Simulation summary

PBEsol gives F at the Σ9 (221)[1-10] symmetric tilt grain boundary in bcc Mo (1.12 at/nm² of solute) (remark: the same calculation in r2SCAN missed its lab check) a segregation energy at the most favorable segregation site, referenced to the lowest-energy bulk Mo site (negative means segregation is favorable) of -2.80 eV.